Simulation summary

1. AgMg<sub>8</sub>Zn<sub>2</sub> [Immm]: r2SCAN mean atomic volume 19.9 Å³ per atom
2. Ba4Sb2O9 [P63/m], 121Sb Mössbauer spectrum: r2SCAN Sb Mössbauer isomer shift with respect to InSb 7.39 mm/s, e²qQ for Sb -3.69 mm/s, zz component of the Sb electric-field-gradient tensor in its principal axis system 8.41 ×10²¹ V/m², Sb quadrupolar asymmetry parameter η<sub>Q</sub> 0.00
3. CdF<sub>6</sub>GaTl [Imma]: r2SCAN zz component of the Tl electric-field-gradient tensor in its principal axis system -2.54 ×10²¹ V/m², Tl quadrupolar asymmetry parameter η<sub>Q</sub> 0.48, zz component of the Cd electric-field-gradient tensor in its principal axis system 11.9 ×10²¹ V/m², Cd quadrupolar asymmetry parameter η<sub>Q</sub> 0.89, zz component of the Ga electric-field-gradient tensor in its principal axis system 5.43 ×10²¹ V/m², Ga quadrupolar asymmetry parameter η<sub>Q</sub> 0.04
4. IrSb<sub>5</sub>Zr<sub>10</sub> [I422]: r2SCAN modulus of rigidity 56.6 GPa, Young's modulus (Y) 148 GPa, Poisson's ratio σ 0.30, density 8.17 g/cc, hydrostatic bulk modulus 123 GPa, A<sub>U</sub> 0.53